Calculated properties

1. Li₂Hg₃Cd₆S₉ (P1): DFT (r2SCAN) D_calc 5.39 g/cm^3, E_compound − E_competing phases 25 meV per atom, cohesive energy Ec 2.61 eV per atom
2. TaV3Ru2B4 (Amm2): DFT (r2SCAN) volume per atom 10.5 Å^3/atom
3. BaZnSb (P6̄2m): DFT (r2SCAN) calculated band gap Eg 0.00 eV
4. Li₂MnSe₂ (Fdd2): r2SCAN+rVV10 D_calc 3.61 g/cm^3, E_compound − E_competing phases 37 meV per atom, cohesive energy Ec 3.61 eV per atom
5. Ti₂VSb (Ama2): DFT (r2SCAN) shear modulus 36 GPa, Young's modulus 99 GPa
6. tetragonal CsAgCl₂: HSEsol calculated band gap Eg 3.56 eV; vs observed: CsAgCl2 (Cmcm): optical gap 4.38 eV (powder, indirect, microcrystals grown with NaCl additive (Na/Ag = 0.5), Tauc plot)
7. NaSnAs (R3m): r2SCAN+rVV10 formation energy per atom -0.39 eV per atom
8. LiAsO2 (C2/c): DFT (r2SCAN) magnetic moment per atom 0.00 μB/atom